DFT results

AsNO [#9], lattice parameters set to PNO values by WC -> directional harmonic mean hole mass ⟨1/m$_h$*⟩⁻¹ 1.558 m_e
CaLu$_2$ZrO$_6$ [#146] by GAM -> directional harmonic mean hole mass ⟨1/m$_h$*⟩⁻¹ 2.436 m_e
SrGa2Te4 [Cccm] by r2SCAN (remark: doubtful) -> directional harmonic mean hole mass ⟨1/m$_h$*⟩⁻¹ 0.516 m_e
Lu$_2$ScAlO$_6$ [#12], uniaxially strained by +1.5% along [010] by r2SCAN -> directional harmonic mean hole mass ⟨1/m$_h$*⟩⁻¹ 1.359 m_e, strain-induced change in total energy 2.101 meV atom⁻¹, σ (uniaxial, tension positive) 4.002 GPa
C$_{10}$H$_6$Ga$_2$F$_4$N$_4$ [#12] by r²SCAN+D3(BJ) (remark: doubtful: it relaxed to a cell whose proportions differ from the given one's by over 8%) -> directional harmonic mean hole mass ⟨1/m$_h$*⟩⁻¹ 4.642 m_e
ordered Cs$_{0.5}$Rb$_{1.5}$PdH$_4$ [#81], external pressure of 4 GPa by r2SCAN (remark: doubtful) -> directional harmonic mean hole mass ⟨1/m$_h$*⟩⁻¹ 7.096 m_e
C14H12O8S4 [P-1] by rVV10 -> directional harmonic mean hole mass ⟨1/m$_h$*⟩⁻¹ 2.109 m_e
bismuthinite (Bi$_2$S$_3$) [#62], uniaxially strained by -1% along [001] by rev-vdW-DF2 -> directional harmonic mean hole mass ⟨1/m$_h$*⟩⁻¹ 1.196 m_e, strain-induced change in total energy 0.462 meV atom⁻¹, σ (uniaxial, tension positive) -0.560 GPa
Li$_6$PO$_5$I [#216], (001) in-plane biaxial strain of +2% by HSE06 (remark: doubtful) -> directional harmonic mean hole mass ⟨1/m$_h$*⟩⁻¹ 2.736 m_e
CAl$_4$Cl$_6$O [#160], external pressure of 1 GPa by rVV10 (remark: doubtful) -> directional harmonic mean hole mass ⟨1/m$_h$*⟩⁻¹ 1.630 m_e
C$_{12}$H$_{12}$N$_2$Te$_2$ [#2], uniaxially strained by -1.5% along [001] by r²SCAN+D3(BJ) (remark: doubtful) -> directional harmonic mean hole mass ⟨1/m$_h$*⟩⁻¹ 1.303 m_e
Al$_5$Sb$_3$Se$_3$ [#25], uniaxially strained by +0.8% along [010] by HLE17 -> directional harmonic mean hole mass ⟨1/m$_h$*⟩⁻¹ 0.328 m_e
LaAuO2 [Pnnm], +1.5% biaxial strain in the (010) plane by AM05 (remark: doubtful) -> directional harmonic mean hole mass ⟨1/m$_h$*⟩⁻¹ 1.022 m_e
GeTe$_2$ [#92] by PBEsol+D3(BJ) -> directional harmonic mean hole mass ⟨1/m$_h$*⟩⁻¹ 0.410 m_e
CAuClSe [#63], (010)-plane biaxial strain: -1.5%, cell clamped out of plane by TASK -> directional harmonic mean hole mass ⟨1/m$_h$*⟩⁻¹ 1.274 m_e
C$_{14}$H$_9$I [#62], external pressure of 1.5 GPa by LDA (remark: doubtful) -> directional harmonic mean hole mass ⟨1/m$_h$*⟩⁻¹ 2.384 m_e